We ran r2SCAN molecular dynamics on one impact of a neutral 5 eV F atom on fluorinated monoclinic HfO2(-111) at a coverage of 18.3 F nm⁻² (incident along the normal, aimed at a point 0.1 Å from the highest Hf atom, on a line that passes 0.54 Å from F 1.8 Å above the top and 0.10 Å from Hf at the top, slab at 0 K) (remark: the total energy wasn't well conserved; one trajectory, not a mean) and found that its kinetic energy of the remaining atoms at the end of the simulation (235 fs) is 2.98 eV, its increase in potential energy at the end of the 235 fs run is 1.50 eV and its total energy absorbed by the damping that represents the bulk at the final time of 235 fs is 0.63 eV.